Crystal; Symmetry; Case; Method; Remark; Surface energy γ [J m⁻²]
orthorhombic Li3Ti3V5Co8Si8(100); Pmm2; non-spin-polarized; DFT-r2SCAN; -; 2.61
orthorhombic ordered Hf1.5Ti0.5N(120); Amm2; -; DFT-r2SCAN; -; 2.20
tetragonal KRh4Zn2As2(001); P4/mmm; -; DFT-r2SCAN; -; 0.39
triclinic Ti2Sn2F15(101); P1; -; r2SCAN+U+rVV10; -; 0.21
orthorhombic Cd2InO2(BO3); Pbam; (101) surface plane; DFT-r2SCAN; may be polar; 1.13
rhombohedral trizinc tellurate(14-50); R-3; -; DFT-r2SCAN; -; 1.03
orthorhombic KY4Ge5(010); Cmcm; -; DFT-r2SCAN; -; 0.10
trigonal Zr2GeSeS4(10-14); P3m1; -; DFT-r2SCAN; may be polar; 0.51
hexagonal AgAu6Sc7O14(11-20); P63/m; -; DFT-r2SCAN; -; 0.98
orthorhombic Pt11Ge6(111); C222; -; DFT-r2SCAN; -; 1.13
hexagonal Ca6IrGa2(11-20); P-62m; -; DFT-r2SCAN; -; 0.60
Hf5NiSb3; P63/mcm; (21-30) surface, no spin; DFT-r2SCAN; -; 1.31
tetragonal HfZr2Ge(211); P42/n; -; DFT-r2SCAN; -; 1.94
tetragonal CaPd4Al(110); P4/mmm; -; DFT-r2SCAN; -; 1.41
tetragonal Na4Cu6Cd2As4S13(110); I-42m; -; DFT-r2SCAN; may be polar; 0.46
hexagonal Cu3AuO4(21-30); P-6m2; -; DFT-r2SCAN; -; 0.89
orthorhombic CaRhAl(112); Pnma; -; DFT-r2SCAN; -; 1.06
orthorhombic NaSr2Y3Ag3Te9(100); Pnma; -; DFT-r2SCAN; -; 0.39
tetragonal BaLaPd4Ge2Si2(103); P4/mmm; -; DFT-r2SCAN; -; 0.89
Mg2CuZn3; P4332; (221) surface; DFT-r2SCAN; -; 1.27
Ag2CdGeS4; I-4; (103) surface; r2SCAN+rVV10; -; 0.61
monoclinic Sc5Zr2B13(50-4); Pm; -; DFT-r2SCAN; -; 2.66
monoclinic V7Mn6Fe2(011); P2/m; -; DFT-r2SCAN; -; 2.28
PdReN2; P63/mmc; (10-10) surface; DFT-r2SCAN; -; 2.55